Simulation summary

* freestanding HfO2 membrane with (010) faces and 6 cation layers, derived from the polar oIII polymorph (Pca2_1), polar axis c, 2×1 cell, bare, doped with 2 Al for Hf and 1 O vacancy per 53 Å² cell, dopants in the middle layers: r2SCAN+rVV10 (remark: not checked against measurements; the doped film is only metastable) mean effective coordination number of Al 4.7, mean bond length of Al 1.853 Å, mean Bader charge of Al 2.50 e, shortest distance from Al to Al 3.37 Å, shortest distance from Al to O vacancy 2.12 Å, mean change in the bond vectors far from the dopants 0.09 Å